DFT results

[DFT (r2SCAN)] gallium zinc oxide (amorphous, 2 Ga per 1 Zn), H atom (neighbours Ga at 1.59 Å (which has 3 O), Ga at 1.99 Å (4 O); nearest O at 2.59 and 2.62 Å) at an O vacancy holding one H (charge +1; as H on metal; the missing O was bonded to 2 Ga and 1 Zn; nearest metals Ga at 1.6 Å, Zn at 2.4 Å, Ga at 2.4 Å, Ga at 3.1 Å and Ga at 3.1 Å) (remark: such values missed their lab check, which had only other elements; a learned potential made the glass): ²H quadrupolar coupling constant (C_Q) = 0.073 MHz, η_Q = 0.26
[LAK on r2SCAN geometries] gallium zinc oxide (amorphous, 5 Ga per 1 Zn), H atom (neighbours Ga at 1.56 Å (which has 3 O); nearest O at 2.53 and 2.61 Å) at an O vacancy holding one H (charge +1; as H on metal; the missing O was bonded to 2 Ga and 1 Zn; nearest metals Ga at 1.8 Å, Ga at 2.2 Å, Zn at 2.4 Å, Ga at 2.9 Å and Ga at 3.1 Å) (remark: such values missed their lab check, which had only other elements; a learned potential made the glass): ²H quadrupolar coupling constant (C_Q) = 0.090 MHz, η_Q = 0.04